Simulation summary

With GGA-PBEsol, we obtain for Ag$_{3}$PdSr$_{2}$Sb$_{4}$ (P$\bar{4}$m2) a formation enthalpy of -0.5 eV per atom.
Calculations on CoAs$_{2}$O$_{6}$ (10$\bar{1}$1) (P$\bar{3}$1m) (12.1 Å thin film) with HISS (remark: not the ground state) yield a VBM depth below vacuum of 9.4 eV.
With GGA-PBEsol, we obtain for CdPb$_{2}$Te$_{3}$ (Immm) a compression modulus of 47 GPa.
Calculations on Co2Ge3O8 (C2/m) with HSE12s yield a maximum atom-resolved spin moment of 2.709 μ_B.
With BLYP, we obtain for MnHfSb2 (P-3m1) (remark: doubtful: it includes the strain energy of another functional's geometry) a formation enthalpy of -0.1 eV per atom.
With MEAM (force field), we obtain for FeNb$_{8}$ (010) (Fmmm) (14.5 Å thin film) a surface energy of 2.5 J/m2.
Calculations on InPS$_{2}$Se$_{2}$ (100) (C2) (14.7 Å thin film) with r²SCAN yield an electron affinity χ of 4.3 eV.
With r2SCAN+rVV10, we obtain for the (110) surface of NaLi2Sb (Fm-3m) (7.2 Å film) (remark: doubtful: it includes the strain energy of another functional's geometry) a surface energy of 0.7 J/m2.